- Ru in P63/mmc, free-standing 1.07 nm thick (0001) film, 5 atomic layers, with 7.9 Cl atoms/nm² adsorbed in an ordered layer on the top face: r2SCAN meta-GGA Cl height above the topmost atom of the film 1.94 Å, shortest Cl–Ru adsorbate–substrate distance 2.40 Å, shortest distance from adsorbed Cl to Cl 2.71 Å
- NiSi2 in Fm-3m, free-standing 1.24 nm thick (111) film, 12 atomic layers, both faces Si-terminated and cut 0.78 Å above the next Ni layer, with 8 Cl atoms/nm² adsorbed in an ordered layer on the top face: r2SCAN meta-GGA Cl height above the topmost atom of the film 2.05 Å, shortest Cl–Si adsorbate–substrate distance 2.05 Å
- Ta (tantalum metal) in Im-3m, free-standing (110) slab, 0.7 nm thick,, 3-atomic-layer slab, ordered Cl adsorption on the top side at a coverage of 6.5 × 10¹⁴ atoms/cm²: r2SCAN meta-GGA Cl height above the topmost atom of the film 1.84 Å, shortest Cl–Ta adsorbate–substrate distance 2.57 Å
- MoP (molybdenum monophosphide) in P-6m2, free-standing (0001) slab, 0.8 nm thick,, 5 atomic planes, Mo termination on each side, ordered Cl adsorption on the top surface at 5.5 atoms nm⁻²: r2SCAN meta-GGA Cl height above the topmost atom of the film 1.80 Å, shortest Cl–Mo adsorbate–substrate distance 2.50 Å
- Ir (iridium) in Fm-3m, free-standing (110) slab, 0.68 nm thick,, 5-atomic-layer slab, ordered Cl adsorption on the top side at a coverage of 9.5 × 10¹⁴ atoms/cm²: r2SCAN meta-GGA (remark: magnetic here, unlike the bulk, perhaps spuriously) Cl height above the topmost atom of the film 2.25 Å, shortest Cl–Ir adsorbate–substrate distance 2.25 Å, shortest distance from adsorbed Cl to Cl 2.72 Å